First-principles data

Calculations on the reaction Hf(OtBu)4 → Hf(OtBu)3* + OtBu* (Hf(OtBu)4 = tetrakis(tert-butoxo)hafnium) on bare Mo(110) slab (A = 1.54 nm² per cell) with rev-vdW-DF2//r2SCAN+rVV10 (remark: not checked against measurements) yield a reaction energy before product desorption, relative to the separated reactants, with the surface annealed of -3.21 eV. With rev-vdW-DF2, we obtain for the reaction CCC* → C2* + C* on Al-terminated Al3Ti(110) (remark: not checked against measurements) a reaction energy relative to isolated adsorbed species, without coadsorbate interactions of 1.58 eV. With RPBE//rev-vdW-DF2, we obtain for the reaction Ru(C2H5)Cp(CO)2* → Ru(CH3CH)Cp(CO)2* + H* on Ru(10-15) (remark: this method puts whole depositions too far uphill) a reaction energy relative to isolated adsorbed species, without coadsorbate interactions of -0.42 eV. Calculations on the reaction IrH(PF3)3* → IrH(PF3)2* + PF3* on Si-terminated IrSi(011) (axes b < a < c) with optB88-vdW//rev-vdW-DF2 (remark: this method puts whole depositions too far uphill) yield a reaction energy relative to isolated adsorbed species, without coadsorbate interactions of -0.73 eV. With rev-vdW-DF2//r2SCAN+rVV10, we obtain for the reaction BCl3(g) → BCl2* + Cl* (dissociative adsorption) at two neighbouring rebonded atoms at a step's foot (bare Si and bare Si) on stepped Si(001)-(2×1) with rebonded SB steps, H-terminated except at the reaction site (A = 4.73 nm² per surface cell) (remark: not checked against measurements) an E_rxn (product vs. separated reactants) of -2.61 eV. Calculations on decomposition of surface-bound BHOC(CH3)(CHC(CH3)(O)) to adsorbed acetylacetonate and adsorbed BH on iridium (211) (acac: acetylacetonate) with optB88-vdW//rev-vdW-DF2 (remark: not checked against measurements) yield a reaction energy relative to isolated adsorbed species, without coadsorbate interactions of -0.24 eV. With r2SCAN+rVV10, we obtain for the reaction MoOF4 → MoOF3* + F* on native oxide of molybdenum, modeled as amorphous MoO3 with 4.1 OH per nm² (A = 1.46 nm² per cell) (remark: not checked against measurements; one patch of a glass that a learned potential made) a ΔE_rxn (separated reactants → adsorbed products) of -0.82 eV. Calculations on the reaction Cl* + H* → HCl(g) (recombinative desorption) at the two atoms of one dimer (Ge-Cl and Ge-H) on otherwise H-covered Si(001)-2×1, with its top layer of Ge (2.36 nm² cell) with r2SCAN+rVV10 (remark: not checked against measurements) yield a reaction energy to the separated products of 2.20 eV, a pre-desorption reaction energy (to adsorbed products) of 1.86 eV and an energy required to desorb the gaseous product of 0.34 eV. With rev-vdW-DF2, we obtain for the reaction cyclo[CH2CHCHCHCHCHCHCH]* + O* → cyclo[CHCHCHCHCHCHCHCH]* + OH* on Cu(111) (remark: not checked against measurements) a reaction energy relative to isolated adsorbed species, without coadsorbate interactions of -0.69 eV. With optB88-vdW//rev-vdW-DF2, we obtain for *Co(CH2CHCH) → *Co + *CH2CHCH on Co(0001) (remark: this method puts whole depositions too far uphill) a reaction energy relative to isolated adsorbed species, without coadsorbate interactions of -0.07 eV. Calculations on SiF2CH3_ads → SiFCH3_ads + F_ads on silicon-terminated NbSi2(10-12) with rev-vdW-DF2 (remark: not checked against measurements) yield a reaction energy relative to isolated adsorbed species, without coadsorbate interactions of 0.20 eV. Calculations on the reaction Al(CH3)3Cl* + WCl4* → Al(CH3)2Cl* + W(CH3)Cl4* on W(110) with RPBE//rev-vdW-DF2 (remark: this method puts whole depositions too far uphill; a bond is so stretched that an adsorbate may be little more than its pieces) yield a reaction energy relative to isolated adsorbed species, without coadsorbate interactions of 0.04 eV.